Calculated properties

Ni1 Rh1 Sn1 Ti1 (I-4m2, No. 119); r2SCAN meta-GGA; electrons per atom (filled shells, Ti 3d): 2.9; band centre from the Fermi level (filled shells, Ti 3d): -2.36 eV; electrons per atom (filled shells, Ni 3d): 8.9; band centre from the Fermi level (filled shells, Ni 3d): -2.34 eV; electrons per atom (filled shells, Rh 4d): 8.4; band centre from the Fermi level (filled shells, Rh 4d): -3.18 eV